Simulation summary

- Ga1 Lu1 O3 (space group C2/m): PBE mean bond length between the Lu site and its 6 nearest neighbours 2.223 Å